Simulation summary

amorphous-phase InGaZnO4, O atom (bonded to 2 In, 1 Ga and 1 Zn at 2.02 to 2.27 Å), pristine, quenched model 7; r2SCAN with semicore states (remark: such values missed their lab check; a learned potential made the glass); quadrupole coupling C_Q of ¹⁷O 2.84 MHz
α-cristobalite SiO2(101) with 4.9 single silanols per nm², C atom (in C4H10Al; bonded to 3 H and C; 2.7 Å above the adsorbate-free surface's top heavy atom) of the adsorbed product of the step O-H* + AlEt3 → O-AlEt2* + C2H6, coverage 0.61 per nm²; r2SCAN ΔSCF on r2SCAN+rVV10 geometries (remark: its lab check passed, but had no case like this; the product may have lower forms); core-level C 1s binding energy (from the vacuum level of the adsorbate-free surface, calibrated to one measured line) 289.91 eV